TiBr4(ads) → TiBr3(ads) + Br(ads) on Al3Ti(110) (Al termination, H precoverage 17.1 nm⁻²) (surface cell area 1.4 nm²) was studied in rev-vdW-DF2 (remark: this method missed its lab check on clean surfaces' barriers; the layer rearranges into a higher form than its reference, and a lower one may exist; the search may have missed a lower arrangement of the layer), where its activation energy from the adsorbed reactant equals 0.60 eV.

Y interstitial in a-W2C (starting positions at the largest voids, after relaxation, mean over sites) was studied in RPBE on r2SCAN geometries (remark: not checked against measurements; a learned potential made the glass), where its solution energy relative to bulk Y equals 0.35 eV.

Within ωB97M-V/SMD//B3LYP-D4, TS1 for Si–O bond cleavage in Si(OSiH3)(OH)2-OSiH3 (SiO2 cluster model) by aqueous HF2⁻ (4 further explicit waters, etchant at 1 mol/L, associative path; at this point: Si-F forms and H transfer) is found to have a Si-O WBO (bond to leaving group) of 0.63, an IAO charge on the central Si atom of 1.89 e, an IAO charge q(O) of the leaving atom of -1.03 e and a WBI of the forming Si–F bond of 0.26.

Within HSEsol, Se on O's site in wurtzite ZnO (space group P63mc) (in its lowest form at each charge) (remark: not checked against measurements) is found to have a relaxation volume for q = +2, EF at the VBM of 21.2 Å3, a ΔV_rel (q = +2, EF = EC) of 25.9 Å3, a linear strain dependence of the formation energy under in-plane biaxial tension on (001), defect charge +2, Fermi level pinned at the valence band edge of -282 meV/%, a minimum ∂E_form/∂ε over orientations, uniaxial tension along [100] with lateral relaxation, charge state +2, Fermi level at Ev of -90 meV/% and a maximum strain derivative of the defect formation energy over orientations, uniaxial tension along [100], charge state +2, Fermi level at the VBM of -71 meV/%.

The reaction La-O + NH3 → La-NH2 + H-O of one molecule with one La-O bond in amorphous La2O3 (at one 2.55 Å bond picked for a low transition state, with the attacked La bonded to 6 O, and the leaving O to 4 La at angles of 89°, 94° and 122° to the bond, before the molecule comes) was studied in r2SCAN+rVV10 (remark: a learned potential made the glass), where its Bader charge on the attacked La atom equals 2.07 e and its Bader charge q(O) of the leaving atom equals -1.41 e.

One N2 molecule in LaAlO3 (amorphous) was studied in PBE0-D3(BJ) on r2SCAN+rVV10 geometries (remark: not checked against measurements; a learned potential made the glass; in some cells a lower path may be missing, or the gas only turns or shifts at the saddle, or one of the path's saddles is unconfirmed, so the barrier may be too low, or what the saddle joins is unconfirmed, or the barrier is only a lower bound for its path, or the top is approximate, as no saddle converged), where its energy barrier for permeation from the gas phase to the highest saddle point on the most favourable path through the glass, median across 5 simulation cells equals 3.17 eV.

Na substituting for Ga (NaGa) in AlGa3P4 (space group P-43m) (ordered alloy, at the chemical-potential limit that minimizes the defect formation energy, μ_Na = -0.71 eV and μ_Ga = -0.74 eV referenced to the elements) was studied in r2SCAN with HSE06 band edges (remark: not checked against measurements), where its formation energy at the VBM for charge state 0 equals 3.35 eV, its formation energy at the VBM for charge state -2 equals 4.72 eV and its defect formation enthalpy with the Fermi energy at midgap equals 2.43 eV.

Li in an interstitial position (Li_i) in YAG (Al5Y3O12) was studied in r2SCAN (remark: a lower state may be missing), where its unpaired-electron count n_unp at a net charge of +1 equals 0.0 and its unpaired-electron count n_unp at a net charge of 0 equals 1.

Within RPBE on r2SCAN geometries, Na impurity in Ag (space group Fm-3m) (remark: the same calculation in r2SCAN missed its lab check on differences between solutes) is found to have an equilibrium activation energy for diffusion by the vacancy mechanism, relative to its most stable site of 1.06 eV.

gas-phase ligand exchange between AlH(CH3)2 and SiH(CH3)3 to form AlH2(CH3) and Si(CH3)4 was studied in transition-state theory with Eckart tunneling on ωB97M-V//ωB97X-D3(BJ) (remark: not checked against measurements), where its log₁₀ of the second-order rate constant (cm³ molecule⁻¹ s⁻¹) in the infinite-pressure limit at 100 °C equals -28.4, its log₁₀ of the second-order rate constant (cm³ molecule⁻¹ s⁻¹) in the infinite-pressure limit at 200 °C equals -25.6, its log₁₀ of the second-order rate constant (cm³ molecule⁻¹ s⁻¹) in the infinite-pressure limit at 300 °C equals -23.7 and its log₁₀ of the second-order rate constant (cm³ molecule⁻¹ s⁻¹) in the infinite-pressure limit at 400 °C equals -22.4.

(001)-oriented polar orthorhombic Hf0.5Zr0.5O2 (space group Pca2_1) between short-circuited titanium-terminated TiN(111) electrodes (8 cation planes thick, ordered alloy, rock-salt TiN strained to fit the film, abrupt single-domain model, polarization counted from cubic fluorite, with Mo in place of the metal of the electrode's first plane at its top interface) was studied in RPBE on r2SCAN+rVV10 geometries (remark: not checked against measurements; such voltages were far off in lab checks, mostly with the wrong sign), where its built-in voltage (ΦBn,top − ΦBn,bottom)/q at D = 0 equals 0.90 V.

Within optB88-vdW//rev-vdW-DF2, the dissociation of adsorbed W(CH3)6 into adsorbed W(CH2)(CH3)5 and H on Cl-covered, Si-terminated tetragonal WSi2(112) (6.4 Cl nm⁻²) (surface cell area 1.24 nm²) (remark: the same calculation in rev-vdW-DF2 missed its lab check on clean surfaces' barriers; the layer has a lower arrangement that the search missed; the surface itself rearranges; the layer rearranges into a higher form than its reference, and a lower one may exist; may include a further rebuilding of the surface; only an estimate, as no saddle converged; the clean surface's value is doubtful) is found to have a ΔΔE_TS (covered − clean, each vs. gas phase) of 0.50 eV.

Within ωB97M-V//r2SCAN+rVV10, HBr adsorbed on zb-ZnS(110) with one H2S per top-layer Zn, 1/3 dissociated into SH and H (coverage 0.82 per nm², reacted: split into Br (on Zn) and H (on S), 1 Br-H bond opened) (remark: not checked against measurements; other products may be lower) is found to have a reaction energy for chemisorption from the gas, with reaction at the surface (negative = exothermic) of -0.72 eV.

Within HSE06, nitrogen on the oxygen site near the interface of a-Al2O3 on a-InGa3Zn2O8 (interface 1, depth 0.2 Å into a-InGa3Zn2O8, CN(Al) = 1, CN(Ga) = 1, CN(Zn) = 1) (remark: one site in one model; a metastable level; the glass itself may hold the carrier; includes a wider rearrangement of the stack; not converged with the cell's size; this method missed its lab check) is found to have a Fermi level above the amorphous InGa3Zn2O8 VBM at which charge states +2 and +1 have equal formation energy of 2.43 eV, an EC − Et (+2/+1, a-InGa3Zn2O8) of 0.43 eV, a Fermi level above the amorphous Al2O3 VBM at which charge states +2 and +1 have equal formation energy of 2.17 eV and an EC − Et (+2/+1, a-Al2O3) of 3.27 eV.

near-interface V_O, a-Al2O3 on bixbyite In2O3(001) (d = 4.0 Å from interface 1 into a-Al2O3, local coordination 3 × Al) was studied in r2SCAN (remark: one site in one model; includes a wider rearrangement of the stack; not converged with the cell's size; a lower structure may be missing; the same calculation in HSE06 missed its lab check), where its U_eff (q = +1) equals -0.93 eV.

The band of the bend of OH bonded to Si (mixed with the Si-O stretch of OH bonded to Si; the 2nd highest in wavenumber of 3 such; 2 modes per cell) on a-SiO2 terminated by OH at an areal density of 4.1 nm⁻² (cell area 1.5 nm²) was studied in r2SCAN+rVV10 (remark: one small patch, and a learned potential made the glass), where its assigned motion's contribution to the vibrational band equals 49 %.

An O atom (bonded to 1 In and 3 Zn; 3.96 Å from the defect) at interstitial H (charge +1; as a hydroxyl; nearest metals Zn at 2.4 Å, Zn at 2.5 Å, Zn at 2.6 Å, In at 2.7 Å and Zn at 3.0 Å) in amorphous oxide of In and Zn in the atomic ratio 1:2 was studied in LAK on r2SCAN geometries (remark: such values missed their lab check; a learned potential made the glass), where its ¹⁷O QCC (C_Q) equals 2.51 MHz.

Within r2SCAN+rVV10, CoCp2 adsorbed on Si(110), with one H on each top Si atom (molecular adsorbate, areal density 0.80 nm⁻²) is found to have a minimum non-bonding separation of adsorbate C from surface Si of 3.46 angstrom, a maximum change in Co–C bond length upon adsorption of -0.055 angstrom and a largest C-C bond length change upon adsorption of 0.026 angstrom.

Within r2SCAN, C in an interstitial position (C_i) in rhombohedral YOF (space group R-3m) (remark: the spin is unsure; a lower state may be missing) is found to have an unpaired-electron count n_unp at a net charge of -1 of 1 and an unpaired-electron count n_unp at a net charge of -2 of 0.0.

Within rev-vdW-DF2, the band of the Ge-O stretch of OH bonded to Ge (2 modes per cell) at the reacting site after the step O-H* + Hf(NEtMe)4 → O-Hf(NEtMe)3* + HNEtMe on Ge(100)-2×1 saturated with one OH and one H per dimer (OH groups aligned on one side of the row) (cell area 1.3 nm²) (remark: the product may have lower forms) is found to have an average length of the bonds undergoing the stretching vibration of 1.827 angstrom.

Within rev-vdW-DF2, solid La(ptac)3(bipy) (molecular solid, space group: P-1, formula units per primitive cell: 2, packing: hypothetical, from the Ce analog) is found to have a ⟨La–O⟩ of 2.466 angstrom, a ⟨La–N⟩ of 2.700 angstrom, an intermolecular d_min(O···H) of 2.40 angstrom, an intermolecular d_min(C···H) of 2.67 angstrom, a smallest intermolecular C–C separation of 3.35 angstrom and an intermolecular d_min(La···C) of 4.06 angstrom.

Within HSE06 ΔSCF, an O atom (bonded to 3 Al at 1.79 to 1.99 Å; 2.6 Å from the defect's centre; 1.6 Å into the amorphous Al2O3 from the interface at the N face (000-1) of GaN) at interstitial H (charge -1; 3.2 Å into the amorphous Al2O3 from the interface at the N face (000-1) of GaN) in a stack of Al2O3/GaN(0001) stack (remark: atoms' shifts narrowly missed their lab check; one small model of the interface; the glass has partly ordered; includes a wider rearrangement of the stack) is found to have a ΔBE(O 1s) vs. the interior mean of defect-free amorphous Al2O3 of -0.90 eV.

Within r2SCAN+rVV10//rev-vdW-DF2, the reaction CF* → C* + F* on Pt(111) (remark: not checked against measurements) is found to have a surface reaction energy ΔE, each adsorbate in its own cell of 0.99 eV.

Within r2SCAN ΔSCF on r2SCAN+rVV10 geometries, a C atom (in C12H30N3Ti; bonded to 2 H, N and C; one of 6 alike) of the adsorbed product of the step O-H* + Ti(NEt2)4 → O-Ti(NEt2)3* + HNEt2 on (001)-oriented anatase TiO2 after surface hydroxylation (4.7 × 10¹⁴ terminal OH groups/cm²) (θ = 0.78 nm⁻²) (remark: not checked against measurements; the real surface's full reconstruction is left out; the product may have lower forms) is found to have a core-level C 1s binding-energy shift (relative to C bonded to 2 H, N and C in gaseous Ti(NEt2)4) of -0.03 eV, an initial-state part of the C 1s shift (relative to C bonded to 2 H, N and C in gaseous Ti(NEt2)4) of 0.69 eV and a final-state (screening) part of the C 1s shift (relative to C bonded to 2 H, N and C in gaseous Ti(NEt2)4) of -0.72 eV.

Randomly distributed substitutional Ti on Si sites in TiSi (space group Pnma) (12% of Si sites or 6.2 defects per 100 total sites, initial magnetic moments parallel) was studied in LDA on PBEsol geometries (remark: relaxed without spin), where its N(EF) equals 0.64 states/(eV atom).

Within HSE06, Nb on Al's site in a stack of amorphous Al2O3 between Ru(0001) electrodes (2.1 angstrom from the electrode's outer atomic plane at interface no. 1, bonding partners 3 O and 2 Ru, 10.5×10¹³ per square centimetre) (remark: one site in one model; run without spin; only its sign was checked against measurements) is found to have a ΔΦe, positive for increasing effective work function of 0.00 eV.

A Ga atom (bonded to 4 O; 3.36 Å from the defect) at an O vacancy holding two H (charge +2; as one H on metal and a hydroxyl; the missing O was bonded to 2 Ga and 1 Zn; nearest metals Ga at 1.7 Å, Ga at 1.9 Å, Zn at 2.3 Å, Zn at 2.7 Å and Ga at 3.4 Å) in amorphous oxide of Ga and Zn in the atomic ratio 1:1 was studied in r2SCAN (remark: not checked against measurements; a learned potential made the glass; without the cell's charged background, about 0.2 eV higher per unit of positive charge; with the core hole its sign may differ), where its Ga 1s binding energy shift in the initial-state approximation, relative to the Ga mean in the pristine film equals 0.74 eV and its initial-state Ga 1s core-level binding energy shift relative to the same atom in the defect-free structure equals 0.33 eV.

Cu-for-Ni substitution at the CSL interface of NiAl(110) and WC-type TaN(0001) (Ta-terminated) (A = 1.51 nm² per solute, coincidence lattice of 13:20 surface meshes, azimuthal rotation 16.1°, TaN strained by 1.5% and -0.6%) was studied in PBEsol (remark: the same calculation in r2SCAN missed its lab check; an idealized interface, with no sites tried inside the TaN; the conductor would break within itself first), where its change in ideal work of separation per segregant atom, Rice-Wang thermodynamic model, segregant on the TaN fracture surface (negative if embrittling) equals 0.46 eV.

Within r2SCAN, an O atom (bonded to 1 In and 2 Ga; 2.95 Å from the defect) at interstitial H (charge +1; as a hydroxyl; nearest metals Zn at 2.3 Å, Ga at 2.4 Å, In at 2.6 Å, Ga at 3.0 Å and In at 3.0 Å) in amorphous indium gallium zinc oxide with an atomic ratio of In:Ga:Zn = 3:2:1 (remark: such values missed their lab check; a learned potential made the glass) is found to have a ¹⁷O QCC (C_Q) of 4.88 MHz and a quadrupole asymmetry parameter η of 0.20.

Within ωB97M-V//r2SCAN+rVV10, a neutral Sc atom on Ga's site in GaN(000-1) with adsorbed H (three out of four top-layer atoms carry H, 1.05 nm² simulation cell) (remark: r2SCAN+rVV10 missed its lab check) is found to have a ΔE_seg(L6→L2), negative for favourable segregation of -0.01 eV and a ΔE_seg (L6 → L4), <0 favourable of -0.12 eV.

a w-Al0.67Sc0.33N(0001) capacitor (Mo(110) electrodes, shorted, V = 0) (8 cation planes thick, ordered alloy with zigzag chains of the rarer cation, bcc Mo strained to fit the film, single domain, with In in place of all the outermost cations at its top interface, polarized away from the top interface, planes counted from the interface that the polarization points away from) was studied in r2SCAN+rVV10 (remark: not checked against measurements; an interface reacted), where its Fermi-level density of states of cation layer 7 equals 0.012 per eV per cation and its Fermi-level density of states of cation layer 8 equals 0.055 per eV per cation.

Within PBEsol, an ordered alloy with Sb substituting for 1 of 16 W atoms in W (space group Im-3m) (W15Sb cell in Pm-3m, no net charge, uniaxial-stress tension in [100], other stress components zero) is found to have a true stress in tension at 13.9% strain of 22.8 GPa, a true stress in tension at 15% strain of 22.7 GPa, a true stress in tension at 16.2% strain of 22.2 GPa and a true stress in tension at 17.5% strain of 20.7 GPa.